[r2SCAN, from the Fermi surface] Sr3Ti3O8 (Pmmm, No. 47): mean plasma frequency = 2.51 eV